DFT results

1. monoclinic Ni5Ge(100) in C2/m, 14.7 Å thick: HISS (remark: doubtful: the run may have ended in a false, metastable or unconverged electronic or spin state) magnetization M 0.5 μB/atom
2. tetragonal MgZr(101) in P4/nmm, 8.7 Å thick: vdW-DF3-opt1 (remark: doubtful: it includes the strain energy of another functional's geometry) γ_surf 1.4 J/m^2
3. K3WS4 in I-43m, neutral K vacancy, 32-atom cell, from the pure elements: r2SCAN meta-GGA defect formation energy 1.1 eV
4. tetragonal Y3NbRu4 in P4/mmm: r2SCAN meta-GGA lattice parameter a 3.301 angstrom, lattice constant c 13.58 angstrom
5. tetragonal PdNi2Sn in P4/mmm, Zn-for-Pd substitution, 1 in every 8 substituted: HISS (remark: doubtful: the average over energy may be far from the value at the Fermi level itself, and can even change the other way) electronic DOS in a window of about ±0.4 eV centered on the Fermi energy 0.235 states/eV per atom
6. Zr3TiSe8 in R-3m, In substituting for Zr, 1 in 6: optPBE-vdW substitution energy E_sub 3.7 eV
7. tetragonal Ni4Mn3Fe in I4/mmm: DFT (PBEsol) elastic-constant Debye temperature T_D 378.9 K
8. tetragonal LaNiAs2 in P4/nmm: mBEEF (remark: doubtful: it includes the strain energy of another functional's geometry) E_f -1.0 eV per atom
9. tetragonal MnPd14Au in P4/mmm, neutral Pd vacancy (site 2 of 5), 32-atom supercell, referenced to the pure elements: r2SCAN meta-GGA defect formation energy 1.0 eV
10. monoclinic Hf2TiGeO8 in P2/m, La-for-Hf substitution, 1 in every 4 substituted: r2SCAN+D3(BJ) net spin magnetisation per cell 1 μ_B, highest spin moment of any atom 0.846 μ_B
11. Hg4S3Te in Pm: Stillinger-Weber (force field) mean atomic volume 27 Å3/atom
12. tetragonal Pd5BiSe2 in I4/mmm: rVV10 lowest ω_opt(Γ) (< 0 if imaginary) 58.22 cm^-1